Calculated properties

PtS2 (P63mc) by r²SCAN+rVV10 -> electrons per atom (filled shells, Pt 5d) 8.2, band centre from the valence band top (filled shells, Pt 5d) -4.09 eV, electrons per atom (filled shells, S 3p) 4.4, band centre from the valence band top (filled shells, S 3p) -3.47 eV
RbPrCr<sub>2</sub>O<sub>8</sub> (P-3m1) by DFT (r2SCAN) -> volume 19.6 Å³/atom
CsKSiTe<sub>2</sub>S (P-1) by r²SCAN+rVV10 -> energy above hull 18 meV/atom, cohesive energy 3.41 eV/atom, density 3.55 g/cm³, formation energy with spin-orbit coupling -0.974 eV/atom
K<sub>4</sub>AgNp<sub>3</sub>O<sub>12</sub> (Im-3m) by r²SCAN+U -> largest spin moment within a sphere 1.05 μB
Ra<sub>2</sub>CuAmO<sub>6</sub> (I4/mmm) by DFT (r2SCAN) -> nearest neighbours (Cu–O) 1.95 Å, nearest neighbours (Am–O) 1.97 Å, nearest neighbours (Ra–O) 2.91 Å
C<sub>13</sub>H<sub>9</sub>F<sub>2</sub>NO (P-1) by r²SCAN+rVV10 -> gap slope with pressure -45.6 meV/GPa, calculated gap slope with log volume 0.67 eV, calculated least direct gap slope with log volume 1.13 eV, hydrostatic bulk modulus 14.8 GPa
ScNi<sub>2</sub>Zn<sub>3</sub> (P6/mmm) by DFT (r2SCAN) -> plasma frequency 5.67 eV, rms Fermi velocity 5.49 ×10⁵ m/s, resistivity times mean free path 8.96 ×10⁻¹⁶ Ω m², lowest plasma frequency 5.03 eV, highest plasma frequency 6.76 eV, resistivity times mean free path along best axis 6.84 ×10⁻¹⁶ Ω m²
ordered BiSeI<sub>0.5</sub>Cl<sub>0.5</sub> (P3m1) by r²SCAN shifted to the HSE06 gap+SOC -> refractive index at 589 nm (across c) 3.69, refractive index at 589 nm (along c) 3.37
Sr<sub>2</sub>ScCrAsO<sub>3</sub> (P4/nmm) by DFT (r2SCAN) -> field gradient Vzz (Sc) 5.98 ×10²¹ V/m², field gradient's asymmetry (Sc) 0.00, quadrupole coupling size (Sc) 31.8 MHz, highest NQR line (Sc) 6.81 MHz, field gradient Vzz (Cr) 1.46 ×10²¹ V/m², field gradient's asymmetry (Cr) 0.00
Sc<sub>2</sub>MgAu<sub>4</sub>Ga (R-3m) by DFT (r2SCAN) -> volume 18.0 Å³/atom
cesium magnesium trichloride (P6<sub>3</sub>/mmc) by r²SCAN+rVV10 -> electron density of states mass 0.37 m_e, effective density of conduction states at 300 K 5.7e+18 per cm³, distance to the next conduction band 1.13 eV, hole mass 2.3 m_e, hole density of states mass 2.1 m_e, effective density of valence states at 300 K 7.7e+19 per cm³
RaCd2Sb2 (P-3m1) by r²SCAN+rVV10 shifted to the HSE06 gap -> refractive index at long wavelengths 3.60, electronic permittivity 13.0, refractive index at 589 nm 4.56, birefringence at long wavelengths 0.274, birefringence at 589 nm 0.386, onset of direct absorption at 1 per μm 0.73 eV
PbScPuO<sub>6</sub> (P-31c) by r²SCAN+U -> volume 15.2 Å³/atom
Ti<sub>2</sub>Rh<sub>3</sub>Pt<sub>3</sub> (Pmmm) by DFT (r2SCAN) -> nearest neighbours (Ti–Rh) 2.69 Å, nearest neighbours (Rh–Pt) 2.71 Å, nearest neighbours (Pt–Pt) 2.73 Å
La<sub>2</sub>AgScSe<sub>5</sub> (Cmc2<sub>1</sub>) by r²SCAN+rVV10 -> calculated band gap 0.38 eV
C10H12Cl2CuO6 (C2/c) by r²SCAN+rVV10 -> electrons per atom (filled shells, O 2p) 4.7, band centre from the valence band top (filled shells, O 2p) -4.75 eV, electrons per atom (filled shells, Cl 3p) 5.0, band centre from the valence band top (filled shells, Cl 3p) -3.76 eV
K<sub>2</sub>PbBr<sub>4</sub> (Cmmm) by r²SCAN+rVV10 -> band centre from the valence band top (filled shells, Br 4p) -1.34 eV
ordered Sc<sub>7</sub>Hf<sub>0.5</sub>Zr<sub>0.5</sub> (Amm2) by DFT (r2SCAN) -> mean Bader basin volume (Sc) 20.8 Å³, mean Bader basin volume (Hf) 48.0 Å³, mean Bader basin volume (Zr) 42.5 Å³
Er<sub>2</sub>Te<sub>4</sub>SO<sub>14</sub> (P-1) by r²SCAN shifted to the HSE06 gap -> refractive index at 589 nm (at 18° from b) 1.94, refractive index at 589 nm (at 41° from c) 2.02, refractive index at 589 nm (at 19° from a) 2.06
Sr2In7 (P-3m1) by DFT (r2SCAN) -> wavelength (dip in reflectance) 480 nm, reflectance (dip in reflectance) 63 %
ordered Rb<sub>0.5</sub>Na<sub>1.5</sub>CuP (Pm) by DFT (r2SCAN) -> energy above hull 54 meV/atom, cohesive energy 2.71 eV/atom, density 3.22 g/cm³
Ta<sub>3</sub>SbS<sub>8</sub> (P6<sub>3</sub>mc) by DFT (r2SCAN) -> resistivity times mean free path along worst axis 390 ×10⁻¹⁶ Ω m²
Ca<sub>8</sub>Pd<sub>5</sub>Au (I-4) by DFT (r2SCAN) -> states at Fermi level with spin-orbit coupling 0.43 per eV per atom
Li4FeTeO6 (C2) by r²SCAN+U -> nearest neighbours (Te–O) 1.93 Å, nearest neighbours (Fe–O) 2.09 Å, nearest neighbours (Li–O) 2.09 Å
Re4Si7 (Cm) by hybrid DFT (HSE06) -> calculated least direct gap 0.76 eV, calculated band gap with spin-orbit coupling 0.41 eV, calculated least direct gap with spin-orbit coupling 0.71 eV [expt.: ReSi1.75 (alloy, triclinic, P1): smallest direct gap = 0.36 eV (298 K, optical measurements), band gap = 0.15 eV (298 K, indirect, optical measurements)]
PdZr<sub>2</sub>S<sub>4</sub> (Fd-3m) by DFT (r2SCAN) -> interband ε2 (3 eV) 9.7, interband ε2 (5 eV) 6.6
BaPt2GaSn (P4/nmm) by DFT (r2SCAN) -> width of hyperbolic range 0.00 eV, mean interband ε2 from 800 to 2500 nm 38
FeRhIrZn (F-43m) by DFT (r2SCAN) -> permittivity at 633 nm (ε1) 6.6, permittivity at 633 nm (ε2) 37
BaCoWO<sub>6</sub> (C2) by r²SCAN+U -> field gradient Vzz (Ba) -9.93 ×10²¹ V/m², field gradient's asymmetry (Ba) 0.06, quadrupole coupling size (Ba) 56.6 MHz, highest NQR line (Ba) 28.3 MHz, field gradient Vzz (Co) -12.7 ×10²¹ V/m², field gradient's asymmetry (Co) 0.58
BaZn(CO3)2 (R-3) by DFT (r2SCAN) -> hole mass (in the ab plane) 7.6 m_e, hole mass (along c) 16 m_e
Y<sub>2</sub>Sc<sub>2</sub>Ge<sub>2</sub>O (I4/mmm) by DFT (r2SCAN) -> quadrupole coupling size (O) 1.89 MHz, highest NQR line (O) 0.568 MHz
LiCuUS<sub>4</sub> (Imm2) by DFT (r2SCAN) -> electron mass (along a) 3.2 m_e, electron mass (along b) 3.8 m_e, electron mass (along c) 33 m_e